DFT results

r2SCAN gives MgScCo4 (space group F-43m) a net spin moment of 0.94 μ_B/atom.

TPSS gives Pt2FePd5 (space group I4/mmm) a net spin moment of 0.67 μ_B/atom.

rev-vdW-DF2+U predicts that Ca2MnO3 (space group Immm) has a net spin moment of 0.00 μ_B/atom.

LDA (VWN) gives VAu (space group P4/nmm) (at 4 gigapascals) a net spin moment of 0.13 μ_B/atom.

HSE06 gives ZrCoPtZn (space group F-43m) a net spin moment of 0.25 μ_B/atom.

PBEsol gives BaLaRuO4 (space group I4mm) a net spin moment of 0.06 μ_B/atom.

PBEsol predicts that Rh (space group Im-3m) has a net spin moment of 0.39 μ_B/atom.

r2SCAN predicts that CrFe2Ni (space group P4/mmm) (at 2.5 gigapascals) (remark: doubtful) has a net spin moment of 0.46 μ_B/atom.